Calculated properties

According to r2SCAN+U+rVV10, Cu(NH3)2Cl2 (Cmcm) has an E_hull of 35 meV per atom and a D_calc of 2.43 g/cm3. Experimentally, Cu(NH3)2Cl2 (phase not stated) has a density of 2.32 g/cm³ (298 K).